Calculated properties

| crystal | case | theory | remark | total-energy change per pair of compensating surface charges, relative to the bare film, with H₂O consumed (negative if favored) [eV] |
|---|---|---|---|---|
| freestanding (101)-oriented ZrO₂ thin film 8 cation layers thick, cut from the ferroelectric orthorhombic Pca2_1 phase | c as the polar axis, biaxial strain of -1.5%, OH⁻/H⁺ adsorbed on the positive/negative polar surfaces, 1 each per 36 Å² | r2SCAN on r2SCAN+rVV10 geometries | not checked against measurements; the bare film is only metastable | -3.469 |